{"compound": "CeHf₇O₁₆", "space_group": "No. 1", "method": "r²SCAN", "phononic thermal conductivity κ_ph parallel to the crystallographic a axis at room temperature from the BTE at the r2SCAN level [W/m·K]": 6.12, "lattice contribution to the thermal conductivity along b at room temperature (Boltzmann transport, r2SCAN meta-GGA) [W/m·K]": 6.21, "c-axis lattice thermal conductivity at room temperature from the Boltzmann transport equation with r2SCAN [W/m·K]": 5.90, "Λ at κ_cum/κ_L = 0.5 (r2SCAN phonon BTE, 300 K) [nm]": 54.7, "average lattice thermal conductivity κ_L at room temperature without isotope scattering (Boltzmann transport equation, r2SCAN) [W/m·K]": 5.91, "relative weight of four-phonon processes in the scattering of heat-conducting phonons at room temperature (r2SCAN Boltzmann transport) [%]": 3.5}